Simulation summary

Crystal, System, Method, Remark, Result
methylated amorphous SiO₂ with 2.8 × 10¹⁴ Si-CH₃/cm² and 1.4 × 10¹⁴ OH/cm² (SiOCH model), "reaction OH* + Si(nBu)(OH)3 → C4H11O3Si* + H2O (Si(nBu)(OH)3 = butyltrihydroxysilane), 1.45 nm² cell, gas at 10 Pa", transition-state theory on ωB97M-V//r²SCAN+rVV10, r2SCAN+rVV10 missed its lab check on sticking probabilities; one patch of a glass that a learned potential made; the slab may have a lower form, "log₁₀ of the net reaction rate per surface site (s⁻¹) at 150 °C, side reactions ignored -8.5; log₁₀ of the net reaction rate per surface site (s⁻¹) at 250 °C, side reactions ignored -7.6; log₁₀ of the net reaction rate per surface site (s⁻¹) at 350 °C, side reactions ignored -6.9; log₁₀ of the net reaction rate per surface site (s⁻¹) at 450 °C, side reactions ignored -6.5"
a-HfO₂ slab with 6.7 surface OH per nm², "reaction O-H* + Hf(NMe2)4 → O-Hf(NMe2)3* + HNMe2 (Hf(NMe2)4 = tetrakis(dimethylamido)hafnium) at a full inhibitor layer of (3-aminopropyl)triethoxysilane (bound by APTES + H* → SiC7H18NO2* + C2H6O; 1.7 per nm²), 1.19 nm² cell, gas at 10 Pa", transition-state theory on ωB97M-V//r²SCAN+rVV10, "not checked against measurements; from a constrained structure, not a true saddle; one patch of a glass that a learned potential made; the separated products may be too high; the true top may be higher; with estimated vibrations", "log₁₀ of the net reaction rate per surface site (s⁻¹) at 150 °C, side reactions ignored -11.5; log₁₀ of the net reaction rate per surface site (s⁻¹) at 250 °C, side reactions ignored -10.3; log₁₀ of the net reaction rate per surface site (s⁻¹) at 350 °C, side reactions ignored -9.5"
bare Cu(111), "reaction HfCp(NMe2)3 → C11H22HfN3* + H* (by C-H scission; HfCp(NMe2)3 = (cyclopentadienyl)tris(dimethylamido)hafnium) at a full inhibitor layer of (dimethylamino)dimethyl(octyl)silane (bound by SiMe2(nOct)(NMe2) → SiC12H28N* + ½ H2; 1.3 per nm²), less one molecule per cell,, 1.48 nm² cell, gas at 10 Pa", transition-state theory on optB88-vdW//r²SCAN+rVV10, not checked against measurements; assumes that the H is carried off; with estimated vibrations, "log₁₀ of the net reaction rate per surface site (s⁻¹) at 150 °C, side reactions ignored 4.1; log₁₀ of the net reaction rate per surface site (s⁻¹) at 250 °C, side reactions ignored 4.1; log₁₀ of the net reaction rate per surface site (s⁻¹) at 350 °C, side reactions ignored 4.0"
clean ruthenium (0001) surface, "reaction TiBr4 → TiBr3* + Br* at a full inhibitor layer of aniline (bound by aniline → C6H6N* + ½ H2; 1.9 per nm²), 1.57 nm² cell, gas at 10 Pa", transition-state theory on optB88-vdW//r²SCAN+rVV10, "not checked against measurements; from a constrained structure, not a true saddle; with estimated vibrations", "log₁₀ of the net reaction rate per surface site (s⁻¹) at 250 °C, side reactions ignored 4.1; log₁₀ of the net reaction rate per surface site (s⁻¹) at 400 °C, side reactions ignored 4.0; log₁₀ of the net reaction rate per surface site (s⁻¹) at 550 °C, side reactions ignored 4.0"
clean (100) surface of TiN, "reaction MoCl5 → MoCl4* + Cl* at a full inhibitor layer of butanoic acid (bound by nPrCOOH → C4H7O2* + ½ H2; 5.6 per nm²), 1.78 nm² cell, gas at 10 Pa", transition-state theory on r²SCAN+rVV10, "not checked against measurements; a product has no bond to the surface, and might desorb; an unconfirmed saddle; each molecule is taken to wait as the bound ion; the adsorbed precursor is ionized, so this holds only at about one per cell; the product can fall back, so it assumes a further step that takes 1 s; with estimated vibrations", "log₁₀ of the net reaction rate per surface site (s⁻¹) at 250 °C, side reactions ignored -20.5; log₁₀ of the net reaction rate per surface site (s⁻¹) at 400 °C, side reactions ignored -16.8; log₁₀ of the net reaction rate per surface site (s⁻¹) at 550 °C, side reactions ignored -16.3"
bare W(110), "reaction Hf(NMe2)4 → Hf(NMe2)3* + NMe2* (Hf(NMe2)4 = tetrakis(dimethylamido)hafnium) at a full inhibitor layer of chlorotrimethylsilane (bound by SiMe3Cl → SiC3H9* + Cl*; 2.0 per nm²), 1.48 nm² cell, gas at 10 Pa", transition-state theory on r²SCAN+rVV10, "not checked against measurements; a product has no bond to the surface, and might desorb; from a constrained structure, not a true saddle; the inhibitors move aside, over an unknown barrier; the product can fall back, so it assumes a further step that takes 1 s; the top may be a constrained point on the way into the layer; with estimated vibrations", "log₁₀ of the net reaction rate per surface site (s⁻¹) at 150 °C, side reactions ignored -6.6"
clean molybdenum (110) surface, "reaction [C5H7O2]* + Ru(tmm)(CO)3 → [C5H7O2]Ru(tmm)(CO)2* + CO (Ru(tmm)(CO)3 = tricarbonyl(trimethylenemethane)ruthenium) at a full inhibitor layer of acetylacetone (enol) (bound by Hacac → C5H7O2* + ½ H2; 3.3 per nm²), less one molecule per cell,, 1.54 nm² cell, gas at 10 Pa", transition-state theory on r²SCAN+rVV10, "not checked against measurements; from a constrained structure, not a true saddle; the constraint may raise the top; with estimated vibrations", "log₁₀ of the net reaction rate per surface site (s⁻¹) at 150 °C, side reactions ignored -7.7; log₁₀ of the net reaction rate per surface site (s⁻¹) at 250 °C, side reactions ignored -6.8; log₁₀ of the net reaction rate per surface site (s⁻¹) at 350 °C, side reactions ignored -6.1"